Within r2SCAN-D4//ωB97X-D3(BJ), the gas-phase dissociative electron attachment e⁻ + Hf(MeCp)2Me(OMe) → Hf(MeCp)2(OMe)⁻ + CH3 (remark: not checked against measurements) is found to have a thermochemical threshold at 0 K of 2.47 eV.